First-principles data

AlLiRb₂F₆ (Fm-3m) | PBEsol (remark: without LO-TO splitting) | highest-frequency Γ mode without LO–TO splitting: 538 cm^-1
SnSrK₂Te₄ (I-42m) | PBEsol (remark: without LO-TO splitting) | highest-frequency Γ mode without LO–TO splitting: 175 cm^-1
Ba2HFCl2 (P-4m2) | r²SCAN (remark: without LO-TO splitting) | highest-frequency Γ mode without LO–TO splitting: 845 cm^-1
ordered In₀.₅Al₀.₅P₀.₇₅As₀.₂₅ (R3m) | LDA (remark: without LO-TO splitting) | highest-frequency Γ mode without LO–TO splitting: 441 cm^-1